[DFT (r2SCAN)] Zr4Sb2H [I4/mmm]: shear modulus = 36 GPa, Young's modulus = 99 GPa
[r²SCAN+U] tetragonal scheelite bismuth orthovanadate [I41/a, No. 88]: shear modulus = 47 GPa, Young's modulus = 126 GPa
[DFT (r2SCAN)] BaZr(BO3)2 [R-3c]: shear modulus = 35.8 GPa, Young's modulus = 96 GPa
[DFT (r2SCAN)] Mg2N5NbTi2 [I41/a, No. 88], without spin polarization: shear modulus = 172 GPa, Young's modulus = 417 GPa